Calculated properties

Within SCAN, anatase HfO2 (remark: doubtful: it includes the strain energy of another functional's geometry) is found to have an energy relative to the fluorite phase of -59.27 meV/atom.